Crystal; Symmetry; System; Method; Calculated energy gap [eV]
AuCuSn2; Pnnm; (001) slab, 8.6 Å film; PBEsol; 0.00
BaTlSiH; P3m1; (11-20) slab, 6.8 Å film; HSE06@PBE; 0.58